{"formula": "hexagonal MgAl₂B₆", "sg": "P6/mmm", "case": "(101̄0) surface, 4.5 Å film", "xc": "GGA-PBEsol", "electron work function [eV]": 5.04}